Calculated properties

compound	symmetry	method	electric field gradient V_zz at B [×10²¹ V/m²]	EFG asymmetry parameter η at the B site	magnitude of the B quadrupole coupling constant [MHz]	max. NQR freq. (B) [MHz]
Yb2Pd(BO3)2	P-1	r2SCAN	2.74	0.15	2.69	1.35